First-principles data

Be1 Cd2 S1 Se2 (space group Imm2)
functional: LMBJ
hole effective mass m_h* harmonically averaged over directions: 0.482 mₑ

copper(I) dicyanamide (space group Cmcm), +3.6% shear, axes [001] and [100]
functional: rev-vdW-DF2
remark: doubtful
hole effective mass m_h* harmonically averaged over directions: 1.091 mₑ

Hf2Pt3SSe9 (space group Cm)
functional: r2SCAN+D3(BJ)
hole effective mass m_h* harmonically averaged over directions: 0.856 mₑ

ordered Zn2Sn0.5Si0.5O4 (space group P3m1)
functional: r2SCAN meta-GGA
remark: doubtful
hole effective mass m_h* harmonically averaged over directions: 1.486 mₑ